With rev-vdW-DF2, we obtain for MnAsSeS3 in P-1 a density of electronic states g(E) within roughly 0.4 eV on either side of the Fermi level of 0.318 states/eV per atom, a spin polarisation near the Fermi level of -20.81 %, a highest spin magnetic moment among all atomic sites of 2.434 Bohr magnetons and a formation energy referenced to the C2/m phases of MnAsSe4 and MnAsS4 of 7.518 meV/atom. Calculations on Re incorporated on the Zn sublattice (Re_Zn) (site 3 of 5) in SZn in Cm (substitution level 1/15) with HSE06 (remark: doubtful: a missing or small moment may come from starting with too little spin, or none) yield a theoretical widest gap in the density of states around E_F of 1.121 eV, a theoretical energy gap between occupied and unoccupied states of 0.000 eV, a cell spin magnetic moment of 1 Bohr magnetons and a highest spin magnetic moment among all atomic sites of 0.626 Bohr magnetons. Experimentally, undoped SZn (β, F-43m) has a band gap of 3.6 eV (0 K).